First-principles data

Formula, Space group, Case, Theory, Electronic density of states near the Fermi level (within about 0.2 eV) [states/eV per atom]
SrLa, -, "(11-20) film, about 12 Å thick, with Ca for the outermost Sr", revPBE, 1.845
Au, Fm-3m, "(111) surface, 7.1 Å film", DFT (PBE), 0.277